Computed values

Q: What does PBEsol give for BaAu in #62?
A: The resistivity ρ at 300 K is 45 uOhm cm.

Q: What does BEEF-vdW give for InGaTeO6 in #149?
A: The magnetization M is 0.0 μ_B/atom.

Task: estimate the G0W0@r²SCAN result for NaCaLaN2 in #156.
Answer: minimum direct G0W0 band gap (r2SCAN starting point) 2.72 eV and ΔE_g (direct minus fundamental, G0W0 from r²SCAN) 0.00 eV

Task: estimate the r2SCAN result for CaTc2P2 in #139.
Answer: formation energy per atom -0.9 eV atom⁻¹

Q: What does r2SCAN give for SmNb17O44 in #82?
A: The formation energy per atom is -2.9 eV atom⁻¹.

Task: estimate the evGW0 result for KCaCoH6 in F-43m.
Answer: theoretical band-gap energy 3.8 eV

Task: estimate the r2SCAN result for CaPd2Ga in Fm-3m.
Answer: ρ_calc 7.71 g/cc, ΔE vs. competing phases 195 meV per atom, atomisation energy per atom 3.89 eV atom⁻¹ and density of states at the Fermi level 0.49 per eV per atom

Q: What does r²SCAN+rVV10 give for SiTe2 in #122?
A: The magnetization M is 0.0 μ_B/atom.

Task: estimate the r²SCAN+U result for Sm2CoAlO6 in #14.
Answer: cell volume per atom 10 A^3/atom

Q: What does the Bethe-Salpeter equation (on r²SCAN's bands, from G0W0's gap) give for Sb2S3 in #43 (gap: G0W0)?
A: The theoretical lowest dipole-allowed excitonic transition energy (using the G_0W_0 gap) is 2.92 eV.

Q: What does r²SCAN+rVV10 give for Na5Ba2O in P-3m1?
A: The cell volume per atom is 36 A^3/atom.

Q: What does r2SCAN give for NaCu5V2S8 in #119?
A: The magnetization M is 0.0 μ_B/atom.

Q: What does PBE give for TiFeSb in F-43m?
A: The magnetization M is 0.3 μ_B/atom.

Task: estimate the r2SCAN result for RbBiO3 in #221.
Answer: lowest optical phonon frequency at Γ 117 cm-1 and frequency of the highest optical mode at q = 0 neglecting LO–TO splitting 510 cm-1

Q: What does r2SCAN give for KRhO2 in #166 (temperature: 300, grain: 20)?
A: The maximum directional lattice thermal conductivity at 300 K from the Boltzmann transport equation with r2SCAN is 46.30 W m⁻¹ K⁻¹, the isotopically pure average lattice thermal conductivity at 300 K (r2SCAN, BTE) is 35.66 W m⁻¹ K⁻¹, the 4ph scattering rate Γ_4ph normalised by the total rate for heat-carrying modes at 300 K (BTE with r2SCAN force constants) is 19 % and the phonon mean free path at which the normalized cumulative κ_L reaches 0.5 (BTE with r2SCAN, T = 300 K) is 51.4 nm.

Q: What does r2SCAN give for RbIn4 in I4/mmm?
A: The hyperbolic bandwidth is 0.00 eV, the C* value in CIELAB colour space is 8, the CIELAB lightness is 82, the CIELAB red–green component is -4, the CIELAB b* is 7 and the lowest principal plasma energy is 2.82 eV.

Q: What does r2SCAN give for Sr2Pd3Ag in P63/mmc?
A: The magnetization M is 0.0 μ_B/atom.

Task: estimate the PBEsol result for YNi in #63.
Answer: 300 K nanowire resistivity for a square cross section 8 nm on a side 22.1 uOhm cm

Q: What does r2SCAN give for Sc2Nb6C7 in #212 (spin polarization neglected)?
A: The cell volume per atom is 12 A^3/atom.

Q: What does G0W0@HSE06 (with r²SCAN's spin-orbit coupling added) give for KAuS in #63 (start: HSE06)?
A: The spin-orbit-corrected minimum direct gap from HSE06-based G₀W₀ is 3.96 eV and the E_g^dir − E_g (HSE06+G0W0, with SOC) is 0.26 eV.

Q: What does HSE06 give for BaSn(PO4)2 in C2/m?
A: The theoretical band-gap energy is 5.9 eV.
In the lab, it shows an optical gap of 3.65 eV (UV absorption edge, UV-Vis absorption).

Task: estimate the G0W0@r²SCAN result for NaPdPCl6 in #2.
Answer: theoretical minimum direct gap minus fundamental gap from G0W0, excluding exciton binding 0.02 eV

Task: estimate the r2SCAN result for Sm2O2Te in I4/mmm.
Answer: ρ_calc 7.46 g/cc and ΔE vs. competing phases -159 meV per atom

Task: estimate the r²SCAN+rVV10 result for Na3O in P-3m1.
Answer: ρ_calc 1.60 g/cc, ΔE vs. competing phases 167 meV per atom, atomisation energy per atom 2.43 eV atom⁻¹ and density of states at the Fermi level 0.16 per eV per atom